Computed values

triclinic Sb3AsS4Br3Cl [P1]; the study of doping limits (r2SCAN+rVV10, against HSE06's band edges); p-type doping limit above the VBM 0.84 eV